formula	symmetry	method	volume [Å³ per atom]
orthorhombic VNiB₃	Cmcm	r²SCAN	8